Compound & Symmetry & Case & Functional & Result \\
\hline
triclinic Al$_6$As$_4$O$_{15}$ & P-1 & - & HSEsol & theoretical minimum direct band gap 5.50 eV; ρ$_{calc}$ 3.68 g/cm³; formation energy with respect to competing phases 38 meV atom⁻¹ \\
HfWC2 & P63/mmc & - & r2SCAN & net magnetization 0.0 μB/atom \\
VO & Cmcm & - & r²SCAN+U & modulus of rigidity (G) 109 GPa; Young's modulus 274 GPa \\
V$_2$AlC MAX phase & P6$_3$/mmc & spin-orbit: if heavy & r2SCAN & lowest principal resistivity ρ$_{min}$ at 300 K (phonon scattering only) 13.79 uOhm cm; maximum-to-minimum directional resistivity ratio 4.44; ρ$_{ph}$(77 K) from Ziman's formula (r2SCAN, with any SOC correction) 1.08 uOhm cm; temperature coefficient of the phonon-limited resistivity at 300 K (r2SCAN, with any spin-orbit correction) 0.458 % per K; τ$_{Drude}$ (300 K, r2SCAN, SOC-corrected where applicable) 15.6 fs; unscreened plasma frequency (r2SCAN, spin-orbit corrected where applicable) 4.11 eV \\
tetragonal GaAl$_4$ & I4/m & - & r2SCAN & ρ$_{calc}$ 3.67 g/cm³; formation energy with respect to competing phases 46 meV atom⁻¹; cohesive energy 3.40 eV atom⁻¹; electronic density of states at the Fermi level N(E$_F$) 0.36 per eV per atom \\
orthorhombic LiFePtO$_4$ & Imma & double counting: following, bands: pbesol, kelvin: 600, wavelength: 633 & PBEsol+DMFT at 600 K with no U on the anions & paramagnetic gap from the DMFT optics calculation 0.9 eV; reflectivity at 633 nm (DMFT) 18 %; α$_{DMFT}$(λ = 633 nm) 1.6 per μm; optical absorption edge of the insulator at α = 5 μm⁻¹ from dynamical mean-field theory 2.6 eV; α$_{sol}$ (200 nm insulator film, DMFT) 26 % \\
orthorhombic KNbWO$_6$ & Ima2 & - & r²SCAN+U & ρ$_{calc}$ 4.81 g/cm³; formation energy with respect to competing phases -8 meV atom⁻¹ \\
trigonal PbTh$_2$O$_2$ & P-3m1 & - & r2SCAN & volume per atom 22 Å³/atom \\